First-principles data

scandium indium oxide Sc2InO2 (I4/mmm)
functional: r²SCAN
excess of the states just below the Fermi level over those just above: 6 %
density of states on the side that has fewer: 0.29 per eV per atom

Na3TbHfO5 (C2/c)
functional: r²SCAN
remark: 4f moments left out
magnetic moment: 0.00 μB per atom

CsMnSe2 (I-4m2)
functional: r²SCAN
largest atomic moment: 3.95 μB
magnetisation: 0.38 T
size of the spin polarisation at Fermi level: 100 %
lead of parallel spins over the best other order: 14 meV per magnetic atom

B5C2 (C2)
functional: the RPA on formation and cohesion (on r²SCAN's orbitals)
formation energy by the RPA: -0.08 eV per atom
cohesive energy by the RPA: 6.11 eV per atom